r²SCAN predicts that iron diboride (FeB2) (Pnma, orthorhombic) (temperature: 300) has a lattice thermal conductivity along c at 300 K by the Boltzmann equation in r2SCAN of 51.65 W/(m K).
r²SCAN gives orthorhombic barium disilicide (temperature: 300) a lattice thermal conductivity along c at 300 K by the Boltzmann equation in r2SCAN of 1.44 W/(m K). Measurements on it find a thermal conductivity of 1.55 W/(m K) (293 K).
r²SCAN predicts that ZrAuIn (F-43m, cubic) (temperature: 300) has a lattice thermal conductivity along c at 300 K by the Boltzmann equation in r2SCAN of 12.75 W/(m K).
r²SCAN gives half-Heusler hafnium nickel tin (F-43m, cubic) (temperature: 300) a lattice thermal conductivity along c at 300 K by the Boltzmann equation in r2SCAN of 19.07 W/(m K). When it is measured, the thermal conductivity is 7 W/(m K) (MgAgAs type, 298 K, approximate value).